Computed values

Within DFT (r2SCAN), CrAu4 (I4/m) is found to have a net magnetic moment μ of 0.00 Bohr magnetons per atom.
CrV3O10 (P-4m2) was studied in r2SCAN+U+rVV10, where its net magnetic moment μ equals 0.07 Bohr magnetons per atom.
Within DFT (r2SCAN), As4Co4HfTi2 (Pm, monoclinic) is found to have a net magnetic moment μ of 0.00 Bohr magnetons per atom.
Within DFT (r2SCAN), Sc2MgHf2 (P-3m1) is found to have a net magnetic moment μ of 0.00 Bohr magnetons per atom.
Ba2EuO6Ru (C2/m, monoclinic) was studied in DFT (r2SCAN), where its net magnetic moment μ equals 0.00 Bohr magnetons per atom.
Within DFT (r2SCAN), AsCaO5V (P2_1, monoclinic) is found to have a net magnetic moment μ of 0.25 Bohr magnetons per atom.
Cl6LiRbSb (P312, trigonal) was studied in r2SCAN+rVV10, where its net magnetic moment μ equals 0.00 Bohr magnetons per atom.
Within r2SCAN+U, K3Mg2PuCl9 (P-3m1) is found to have a net magnetic moment μ of 0.40 Bohr magnetons per atom.
Fe2GaTa (Fm-3m, cubic) was studied in DFT (r2SCAN), where its net magnetic moment μ equals 0.00 Bohr magnetons per atom.
Within DFT (r2SCAN), CoPd9Cu2 (P4/mmm) is found to have a net magnetic moment μ of 0.36 Bohr magnetons per atom.
Within r2SCAN+U, CoLiO8Se2 (C2/m, monoclinic) is found to have a net magnetic moment μ of 0.00 Bohr magnetons per atom.
Within DFT (r2SCAN), CoIrSnZr (F-43m, cubic) is found to have a net magnetic moment μ of 0.50 Bohr magnetons per atom.
CrO6PuSr2 (P-1, triclinic) was studied in r2SCAN+U, where its net magnetic moment μ equals 0.00 Bohr magnetons per atom.
Within r2SCAN+U, Cr2Mn3O24P6V (P1, triclinic) is found to have a net magnetic moment μ of 0.11 Bohr magnetons per atom.
Within DFT (r2SCAN), Ba3LaTc2O9 (P63/mmc) is found to have a net magnetic moment μ of 0.00 Bohr magnetons per atom.
Ba5PSb2 (C2/c, monoclinic) was studied in r2SCAN+rVV10, where its net magnetic moment μ equals 0.12 Bohr magnetons per atom.
Within DFT (r2SCAN), GdMo2SbO9 (C2/c) is found to have a net magnetic moment μ of 0.54 Bohr magnetons per atom.
Within r2SCAN+rVV10, Y4Sb3 (I-43d) is found to have a net magnetic moment μ of 0.37 Bohr magnetons per atom.
Within DFT (r2SCAN), Fe3Pt4Ti2 (C2/m, monoclinic) is found to have a net magnetic moment μ of 0.95 Bohr magnetons per atom.
CoSbSc2 (P2_1/m, monoclinic) was studied in DFT (r2SCAN), where its net magnetic moment μ equals 0.00 Bohr magnetons per atom.
Within r2SCAN+rVV10, AuSb2F12 (P-1) is found to have a net magnetic moment μ of 0.00 Bohr magnetons per atom.
Ca2MoO6W (P2_1/c, monoclinic) was studied in r2SCAN+U, where its net magnetic moment μ equals 0.00 Bohr magnetons per atom.
Within r2SCAN+rVV10, Ag2PuRb2S4 (C2/m, monoclinic) is found to have a net magnetic moment μ of 0.00 Bohr magnetons per atom.
Within r2SCAN+U, CrNO5Ta2 (C2/m, monoclinic) is found to have a net magnetic moment μ of 0.00 Bohr magnetons per atom.